- Sr3Pt2P4 (C2/m): r2SCAN mean Bader charge (Sr) 1.43 e, mean Bader charge (Pt) -0.90 e, mean Bader charge (P) -0.62 e
- Hg(NO3)I (Pnma): r2SCAN+rVV10 mean Bader charge (Hg) 0.76 e, mean Bader charge (N) 0.87 e, mean Bader charge (I) 0.02 e, mean Bader charge (O) -0.55 e
- I6LiNaPa (P-31c, #163): r2SCAN+rVV10 mean Bader charge (Na) 0.87 e, mean Bader charge (Li) 0.91 e, mean Bader charge (Pa) 2.12 e, mean Bader charge (I) -0.65 e
- F3KOTe (P42/n, #86): r2SCAN mean Bader charge (K) 0.91 e, mean Bader charge (Te) 2.60 e, mean Bader charge (O) -1.21 e, mean Bader charge (F) -0.77 e